Q: What does r²SCAN give for orthorhombic Y<sub>2</sub>TeSe<sub>2</sub> [Immm, #71] (temperature: 600, carriers: holes, doping: 19)?
A: The ratio of the best axis's peak power factor with holes at 600 K by AMSET to the worst axis's at that doping is 3.6, the peak figure of merit with holes at 600 K for an assumed lattice is 0.32, the holes' deformation potential is 1.9 eV and the electronic permittivity, as AMSET was given it is 6.8.